Calculated properties

Q: What does HSE06 hybrid DFT give for a zinc dopant on an aluminum site (ZnAl) in sapphire (alumina) (charge +1, spin 1, about C3 symmetry)?
A: The integrated spin density summed over all Al sites is -0.03 electrons, the integrated spin density summed over all O sites is 1.86 electrons and the integrated spin density summed over all Zn sites is 0.17 electrons.

Task: estimate the HSE06 hybrid DFT result for an aluminum–nitrogen divacancy (VAl–VN) in wurtzite aluminum nitride (charge +3, spin 3/2, about Cs symmetry) (remark: a state with opposed spins is lower; the ground state is unsure).
Answer: integrated spin density summed over all Al sites 0.04 electrons and integrated spin density summed over all N sites 2.96 electrons